- am-HfO2 with a surface OH concentration of 6.7 per nm², surface O atom (bonded to 2 Hf, and to O of the adsorbate; 2.2 Å below the adsorbate-free surface's top heavy atom) beside adsorbed atomic O, at a coverage of 0.84/nm²: HSE06 ΔSCF on r²SCAN+rVV10 geometries (remark: its lab check passed, but had no case like this; one small patch, and a learned potential made the glass; a bond of the surface opens; less sure, as electrons probably drifted into a level that the hole pulls down) O 1s XPS peak position on a binding-energy scale zeroed at the adsorbate-free surface's vacuum level and calibrated with one measured line 536.40 eV, ΔEB(O 1s) relative to the substrate line 2.05 eV
- first transition state in the aqueous cleavage of the Si-F bond of Si(SiH3)3-F (a cluster model of silicon after a halogen's etch) by water, 3 further explicit waters, in pure water, associative path; at this point: Si-O forms and 2 H transfers: B3LYP-D4/C-PCM Si–F distance to the leaving group 1.845 Å, imaginary frequency (absolute value) 369 cm^-1, d(Si–O) of the forming bond 1.882 Å, angle between the forming bond and the leaving-group bond 177 degrees
- amorphous In2O3, O atom (bonded to 4 In; 3.36 Å from the defect) at interstitial H (charge -1; as a hydroxyl; nearest metals In at 2.2 Å, In at 2.4 Å, In at 2.5 Å, In at 3.0 Å and In at 3.4 Å): r2SCAN meta-GGA (remark: such values missed their lab check; a learned potential made the glass; it may ionize in a larger cell; metals trap two of the electrons, and in HSE06 such forms are almost never as stable as charge +1) ¹⁷O quadrupolar coupling constant C_Q -2.39 MHz, η (EFG) 0.17
- bare (110) face of molybdenum, CF3COOH adsorbed, lateral cell area 1.12 nm², under 10 Pa of gas: transition-state theory on optB88-vdW//r²SCAN+rVV10 (remark: not checked against measurements) base-10 logarithm of the equilibrium fractional coverage of the intact adsorbate at 250 °C, without reactions 0.0
- clean p(2×2)-reconstructed Si(100) surface with asymmetric (buckled) dimers after uptake of 10.2 Br atoms/nm², reaction HBr(g) → Br(surface) + 1/2 H2(g), 1.18 nm^2 surface supercell: HSE06//r²SCAN+rVV10 (remark: r2SCAN+rVV10 missed its lab check on metals; a rebuilt layer, which a real surface needn't reach) ΔEr averaged over coverage from 0 to this value -1.14 eV
- interfacial C in the Rh(111)/N-TiN(111) coincidence interface (N-terminated TiN), 1.00 nm² of interface per solute atom, surface cell ratio 16:13, relative rotation 13.9°, residual TiN strain -0.4% / -0.4%: r2SCAN meta-GGA (remark: not checked against measurements; an idealized interface, with no sites tried inside the TiN; the host has moments that may be an artifact) ΔEFS of an interstitial solute, bulk Rh site to TiN fracture surface (negative if bound) -0.20 eV
- aqueous cleavage of the Si-O bond of SiH-O at a corner of the cage Si4O6, whose other corners bear H (a cluster model of hydrogen silsesquioxane) by H3PO4, 3 added explicit waters, c(etchant) = 1 mol/L, along the associative path: ωB97M-V/C-PCM//B3LYP-D4 (remark: this method missed its lab check) relative Gibbs energy of the pre-reactive complex (25 °C, separated reactants as zero) 26.6 kJ mol⁻¹, Gibbs free energy change for forming the intermediate adduct from the separated reactants at 25 °C 49.2 kJ mol⁻¹, Gibbs free energy ΔG at 25 °C of the second transition state, involving cleavage of the Si–O bond and 2 hydrogen transfers, referenced to infinitely separated reactants 49.3 kJ mol⁻¹, Gibbs energy ΔG of the post-reactive complex relative to the reactants at infinite separation (25 °C) -54.4 kJ mol⁻¹
- SiH4 adsorbed on AlN(0001), with NH2 on three in four of the top Al atoms and NH3 on the rest, coverage 1.00 per nm², intact: r²SCAN+rVV10 (remark: the slab has an unscreened polarization field) adsorbate charge state from Bader charge analysis (net charge, electron gain negative) -0.01 e, change in vacuum level on adsorption 0.11 eV